Simulation summary

1. amorphous Ta0.7Sc0.3O1.6N0.4 on 4H-SiC: r2SCAN with hybrid band edges (remark: a learned potential made the glass; this method failed a lab check: barrier for electrons) electron barrier 0.0130 eV
2. Im-3m Ta(110) on P3121 Se(10-10): r2SCAN+rVV10 shortest distance across 2.52 Å, interface dipole -0.0190 eV